Calculated properties

| Formula | Symmetry | Case | Theory | Remark | Result |
|---|---|---|---|---|---|
| AgAuIn$_{2}$Mg$_{2}$Te$_{6}$ | P1 | - | hybrid DFT (HSE06) | - | calculated E$_{g}$ 0.94 eV |
| CoFe$_{2}$Sn$_{3}$ | Cmmm | - | DFT (PBEsol) | - | mean density of states in a window of roughly ±0.4 eV centred on E$_{F}$ 0.893 states/eV per atom; spin polarization near E$_{F}$ -43.62 %; maximum atom-resolved spin moment 1.487 μB |
| ordered W$_{0.8}$Mo$_{0.2}$N | P-6m2 | Bi replacing W (BiW) (site 1 of 2), 1 in every 16 substituted | DFT (r2SCAN) | - | mean density of states in a window of roughly ±0.4 eV centred on E$_{F}$ 0.341 states/eV per atom |
| AlIn$_{2}$N$_{3}$ | P6$_{3}$mc | neutral N vacancy (VN) (next to 3 Al and 1 In), relative to the pure elements, supercell of 48 atoms | hybrid DFT (HSE06) | doubtful: it includes the strain energy of another functional's geometry | E$_{f}$ 3.84 eV |
| YbCuAs2 | P4/nmm | - | PET-OMat-S (machine-learned potential) | - | heat of formation -0.78 eV atom⁻¹ |
| LaPd3In2 | P63/mmc | neutral La interstitial, 36-atom cell | r2SCAN+SOC | - | mean density of states in a window of roughly ±0.4 eV centred on E$_{F}$ 0.482 states/eV per atom |
| ordered LiBa$_{0.5}$Sr$_{0.5}$Sb (11-20) surface | P-3m1 | 4.8-Å-thick slab | TASK | - | IP 2.84 eV |
| ordered Rb$_{0.5}$K$_{0.5}$CdAs (11-20) surface | P-3m1 | 9.0-Å-thick slab | hybrid DFT (HSE06) | - | calculated minimum direct band gap 1.334 eV |
| ruthenium monoboride (RuB) | - | (11-20)-oriented slab, ~7 Å thick, outermost Ru replaced by Fe | hybrid DFT (HSE06) | - | calculated E$_{g}$ 0.00 eV |
| N$_{5}$Nb$_{4}$V | P-6m2 | neutral N vacancy ($\mathrm{Vac_{N}}$) (site 1 of 3), 40-atom simulation cell | r2SCAN+rVV10 | - | mean density of states in a window of roughly ±0.4 eV centred on E$_{F}$ 0.212 states/eV per atom |
| MnSb$_{2}$Sr (101) surface | P4/nmm | 12.2-Å-thick slab | mBEEF | not the ground state; doubtful: it includes the strain energy of another functional's geometry | surface energy σ 0.72 J m⁻² |
| La$_{4}$Sr | I4/mmm | - | DFT (PBEsol) | - | lattice parameter a 3.681 Å; c-axis lattice parameter 27.04 Å |